Task: estimate the PBEsol result for Sn-doped Σ3 (111)[11̄0] symmetric tilt grain boundary in bcc Mo (one segregated atom for every 0.69 nm² of boundary) (remark: only its sign in r2SCAN was checked against measurements).
Answer: ΔW_sep per solute atom (Rice-Wang), solute at the most stable site of either fracture surface, negative for embrittlement -1.44 eV

Q: What does PBEsol give for O at the fcc Cu Σ19(331)[11̄0] symmetric tilt grain boundary (one segregated atom for every 1.11 nm² of boundary) (remark: only its sign in r2SCAN was checked against measurements)?
A: The ΔW_sep per solute atom (Rice-Wang), solute at the most stable site of either fracture surface, negative for embrittlement is -1.18 eV.

Task: estimate the r²SCAN result for Mn located at the Σ7 (0001) twist grain boundary of hcp Ru (one segregated atom for every 1.33 nm² of boundary) (remark: only its sign was checked against measurements).
Answer: ΔW_sep per solute atom (Rice-Wang), solute at the most stable site of either fracture surface, negative for embrittlement -0.36 eV and solute-induced change in work of separation, with the solute at its most stable site on either fracture surface -0.04 J/m2